Calculated properties

Within r²SCAN, a (100)-oriented surface of B19 AuTi martensite (18.4-Å-thick slab) is found to have a surface formation energy of 1.65 J m⁻².
A neutral Pd-on-Hf antisite in Pd9Hf2Mg (P4/mmm) (24-atom supercell) was studied in HSE06, where its DOS within ~0.4 eV of EF equals 0.450 states/eV per atom.
Within r²SCAN, In6P2AsSb3 (Pm) is found to have an a of 7.691 Å, a cell length b of 4.427 Å and a unit-cell parameter c of 10.85 Å.
Within HSE06+D3(BJ), a neutral S vacancy (6-fold site) in Zr5P2S4 (R-3m) (33-atom supercell) is found to have a DOS within ~0.4 eV of EF of 0.356 states/eV per atom.
A neutral Zr-on-Ag antisite (site 1 of 2) in ZrAg2K2S4 (C2) (36-atom supercell) was studied in AM05, where its total spin magnetic moment of the cell equals 1 μ_B and its maximum local spin moment equals 0.359 μ_B.
Within r2SCAN+SOC, Cu substituting for Pt (next to 12 Pt) in MgPt7 (Fm-3m) (1 in 28) (remark: doubtful: it includes the strain energy of another functional's geometry) is found to have a ΔE_sub of 0.00 eV.
Within HSE06, a (100)-oriented surface of CuScOS (P4/nmm) (7.2-Å-thick slab) (remark: doubtful: the cells may differ in a second way, such as a distortion that only some of them made, so their differences needn't come from the stated change) is found to have an electron affinity of 2.04 eV.
A (010)-oriented surface of CuAgO2 (P21/c) (4.9-Å-thick slab) was studied in LDA (remark: doubtful: it includes the strain energy of another functional's geometry), where its surface formation energy equals 1.14 J m⁻².
Cu4AlInS6 (Cm) was studied in PBEsol, where its DOS within ~0.4 eV of EF equals 0.495 states/eV per atom, its VRH shear modulus G equals 26.67 GPa, its Hill-averaged Young's modulus equals 72.51 GPa, its highest Γ-point phonon frequency of the simulation cell equals 423.9 cm-1, its excess enthalpy over a mechanical mixture of Imm2 Cu2AlS3 and Imm2 Cu2InS3 equals 4.255 meV per atom and its Poisson's ratio (Voigt–Reuss–Hill average) equals 0.360.
Y-site Pb (site 1 of 2) in YLa3O6 (R-3) (1 of 4 replaced) was studied in PBEsol, where its calculated maximum gap around the Fermi energy equals 1.992 eV and its calculated gap between the highest occupied and lowest unoccupied levels equals 0.186 eV.
A neutral S vacancy (site 4 of 4) in CaGe3S4 (Pm) (32-atom simulation cell, with respect to the elemental phases) was studied in LDA (remark: doubtful: it includes the strain energy of another functional's geometry), where its E_f equals 2.32 eV.
Sc-site Ti in GaPtSc (Pnma) (1 of 8 replaced) was studied in r²SCAN, where its a equals 6.245 Å, its cell length b equals 4.336 Å, its unit-cell parameter c equals 7.521 Å, its average distance from the impurity site to the 14 nearest atoms equals 2.955 Å and its lattice volume change on a per-atom basis equals -1.798 %.
Within PBEsol+D3(BJ), a (100)-oriented surface of AlGa2N2P (Imm2) (6.8-Å-thick slab) (remark: doubtful: it includes the strain energy of another functional's geometry) is found to have a surface formation energy of 1.63 J m⁻².
N substituting for S (site 1 of 3) in Ta4MoS3Se7 (Cm) (1 in 9) was studied in HSE06+D3(BJ), where its ΔE_sub equals 1.88 eV.
The (10-11) surface of Li2CaAg2As2 (R-3m) (11.2 Å film) was studied in HSE06, where its ionization energy equals 3.75 eV.
A neutral N vacancy in Ti5Al2C2N (R-3m) (40-atom cell) was studied in HSE06, where its DOS within ~0.4 eV of EF equals 0.336 states/eV per atom.
Neutral interstitial B in Al9Hf2Sc (P4/mmm) (24-atom simulation cell, with respect to the elemental phases) was studied in AM05 (remark: doubtful: it includes the strain energy of another functional's geometry), where its E_f equals 1.35 eV.
A (100)-oriented surface of CuIr8 (I4/mmm) (4.0-Å-thick slab) was studied in r2SCAN+SOC, where its DOS within ~0.2 eV of EF equals 1.236 states/eV per atom.
Within PET-MAD-S 1.6 (machine-learned potential), Sb substituting for Sn (site 2 of 2) in TiPd12Sn3 (P4/mmm) (1 in 6) is found to have a ΔE_sub of 0.39 eV.
Within r²SCAN, a (100)-oriented surface of Sr4SbTe2Cl (I4/mmm) (13.0-Å-thick slab) is found to have an ionization energy of 3.84 eV.
Zn substituting for Pb in rock-salt PbTe (Fm-3m) (1 in 16) was studied in PBEsol, where its ΔE_sub equals 0.73 eV.
Within LAK, AuAgRh2Ba4N2 (I4/mmm) is found to have an E_f of -0.65 eV per atom.
Within HSE06, a (110)-oriented surface of Cr4Mo (I4/m) (9.1-Å-thick slab) (remark: doubtful: it includes the strain energy of another functional's geometry) is found to have a surface formation energy of 3.77 J m⁻².
V3Mn3Si2 (Pn-3m) was studied in PBEsol (remark: doubtful: the cell and its end members may not have kept one structure), where its excess enthalpy over a mechanical mixture of Fm-3m Mn3Si and Fm-3m V3Si equals 72.43 meV per atom.